We ran PBEsol on CrRuFe$_{2}$ (P4/mmm, no. 123) (+0.8% [110] uniaxial strain) (remark: doubtful) and found that its mean transverse strain is -0.183 %. We ran r²SCAN on V$_{6}$Ru$_{7}$ (R$\bar{3}$m, no. 166) (-0.75% [0001] uniaxial strain) and found that its mean transverse strain is 0.279 %. We ran PBEsol on Hf$_{5}$Mn$_{4}$Cu (P4/mmm, no. 123) (+1.2% [110] uniaxial strain) and found that its mean transverse strain is -0.430 %. When W$_{2}$FeB$_{2}$ (P4/mbm, no. 127) (+0.5% [001] uniaxial strain) is calculated with PBEsol, the mean transverse strain is -0.174 %. We ran r²SCAN on Cr$_{8}$Al (I4/mmm, no. 139) (+1% [001] uniaxial strain) and found that its mean transverse strain is -0.225 %. When WMo2Ni2 (I4mm) (-1.6% uniaxial strain along [001]) is calculated with r²SCAN, the mean transverse strain is 0.448 %. When ScGaAl$_{2}$O$_{6}$ (P$\bar{3}$m1, no. 164) (-3% [0001] uniaxial strain) is calculated with r²SCAN, the mean transverse strain is 0.844 %. We ran r²SCAN on Sc$_{3}$Hf$_{2}$N$_{4}$ (R$\bar{3}$m, no. 166) (-1% [0001] uniaxial strain) and found that its mean transverse strain is 0.153 %. When TiZr$_{3}$S$_{4}$Se$_{4}$ (P3m1, no. 156) (+1% [1$\bar{1}$00] uniaxial strain) is calculated with HSE06+D3, the mean transverse strain is -0.169 %. We ran r²SCAN on Ti$_{4}$Al$_{3}$ (P6/mmm, no. 191) (+1% [11$\bar{2}$0] uniaxial strain) and found that its mean transverse strain is -0.171 %. We ran rev-vdW-DF2 on CoNiCl$_{6}$ (P$\bar{3}$1m, no. 162) (+1% [0001] uniaxial strain) and found that its mean transverse strain is -0.112 %. We ran r²SCAN on alpha-MoB (+2% [001] uniaxial strain) and found that its mean transverse strain is -0.472 %.